When AlMe2(OiPr) adsorbed on TiN(111), with a full layer of O in the places of the next N, and H on one O in three (coverage 1.08 per nm², intact) is calculated with r2SCAN+rVV10 (remark: an idealized termination; at best metastable, as a reacted form is lower in r2SCAN+rVV10), the net atoms-in-molecules (Bader) charge on the adsorbate is 0.04 e and the adsorption-induced work function change is 0.17 eV.
When an antipolar Pbca ZrO<sub>2</sub> (100) slab in vacuum (7 cation layers) (indexed on a 10.1 × 5.3 × 5.1 Å cell, bare) is calculated with r2SCAN+rVV10 (remark: not checked against measurements; the k-mesh can miss a band edge), the χ (from bulk CBM, face with higher E<sub>vac</sub>) is 3.45 eV and the χ (bulk CBM, lower-E<sub>vac</sub> side) is 3.34 eV.
We ran CCSD(T)//ωB97X-D3(BJ) on the gas-phase dissociative electron attachment e⁻ + SbEt → Sb + C2H5⁻ (remark: not checked against measurements) and found that its 0 K thermochemical threshold energy is 2.06 eV.
When initially bare Si0.5Ge0.5(100), with buckled dimers (p(2×2)), after adsorbing 0.8 HCl per nm² (1.23 nm² cell) is calculated with r2SCAN+rVV10 (remark: one random arrangement of the alloy), the number of back bonds broken in the simulation cell is 0.0.
We ran rev-vdW-DF2 on Co(CO)(a) → Co(a) + CO(a) on the (0001) face of cobalt (remark: this method puts whole depositions too far uphill) and found that its surface reaction energy ΔE, each adsorbate in its own cell is -0.07 eV.
When an O atom (bonded to 3 Ga; 2.32 Å from the defect) at interstitial H (charge +1; as a hydroxyl; nearest metals Ga at 2.4 Å, Ga at 2.6 Å, Ga at 2.6 Å, Ga at 3.1 Å and Ga at 3.4 Å) in glassy Ga<sub>2</sub>O<sub>3</sub> is calculated with HSE06 on r2SCAN geometries (remark: such values missed their lab check; a learned potential made the glass; includes a lasting rearrangement of the glass), the oxygen-17 quadrupolar coupling C_Q is 5.91 MHz.
When gaseous [Be(OtBu)2]2 is calculated with PBE0-D3(BJ), the shortest Be-O bond length (center to ligand) is 1.446 Å, the longest Be-O bond length, centre to ligand is 1.593 Å, the q(Be) of the central atom, IAO is 1.62 e, the q<sub>Bader</sub>(Be), central atom is 1.74 e and the interatomic distance between the two central atoms is 2.219 Å.
When the H–Na pair (neutral atoms, isolated) (lowest electronic state found, relative to the separate atoms) is calculated with scalar-relativistic r2SCAN (remark: not checked against measurements), the E<sub>int</sub> at R = 0.25 Å is 182.1 eV, the E<sub>int</sub> at R = 0.3 Å is 120.2 eV, the E<sub>int</sub> at R = 0.35 Å is 82.62 eV, the E<sub>int</sub> at R = 0.4 Å is 58.93 eV, the E<sub>int</sub> at R = 0.45 Å is 43.55 eV and the E<sub>int</sub> at R = 0.5 Å is 33.27 eV.
We ran r2SCAN on r2SCAN+rVV10 geometries on a surface Ta atom (bonded to 3 N, and to N of the adsorbate; level with the adsorbate-free surface's top heavy atom) beside reacted NF3 (split into N (on Ta) and 3 × F (on Ta)) on bare cubic TaN(100), distorted (coverage 0.65 per nm²) (remark: the thin slab distorts; the surface is metastable, as it has a lower form; other products may be lower) and found that its ground-state q<sub>Bader</sub>(Ta) is 2.06 e and its QTAIM charge of Ta in the presence of the core hole, including the hole's charge is 1.60 e.
When a rutile TiO<sub>2</sub> supercell (16 formula units) containing 1 oxygen vacancy and 2 Al substituting for Ti (lowest arrangement found, (101) film clamped to the lattice of RuO2, space group P1, the ideal rutile cell's axes) is calculated with PBEsol (remark: the same calculation in r2SCAN+rVV10 missed its lab check; the rutile cell can't hold a distortion that may lower it; for one orientation of the dopants; the cell is polar, so this may be a frozen ferroelectric's response; r2SCAN+rVV10 missed a lab check of how strain shifts anatase's soft mode; undoped rutile TiO2 comes out much too soft), the soft phonon frequency for polarization along a is 79 1/cm, the soft-mode frequency (E ∥ b) is 79 1/cm, the soft-mode wavenumber along c is 43 1/cm, the proportion of the ionic dielectric response along a arising from the soft phonon is 0.42, the soft-mode share of the b-axis lattice permittivity is 0.33 and the soft-mode dielectric strength normalised to the sum over all polar phonons (E ∥ c) is 0.91.
When the gas-phase reaction MoCpH(CO)3 → MoH(CO)3 + Cp is calculated with a collision-limit estimate on CCSD(T)//PBE0-D3(BJ) (remark: not checked against measurements), the log10 of the upper-bound first-order rate constant (s⁻¹) in the high-pressure limit at 200 °C is -36.0, the log10 of the upper-bound first-order rate constant (s⁻¹) in the high-pressure limit at 300 °C is -26.1 and the log10 of the upper-bound first-order rate constant (s⁻¹) in the high-pressure limit at 400 °C is -19.1.
We ran scalar-relativistic PBE0 on the He–Hf pair (neutral atoms, isolated) (lowest electronic state found, relative to the separate atoms) (remark: not checked against measurements; lacks spin-orbit coupling, which matters here) and found that its E<sub>int</sub> at R = 0.6 Å is 138.4 eV, its E<sub>int</sub> at R = 0.7 Å is 82.81 eV, its E<sub>int</sub> at R = 0.8 Å is 51.91 eV, its E<sub>int</sub> at R = 0.9 Å is 33.40 eV, its E<sub>int</sub> at R = 1 Å is 21.66 eV and its E<sub>int</sub> at R = 1.1 Å is 14.01 eV.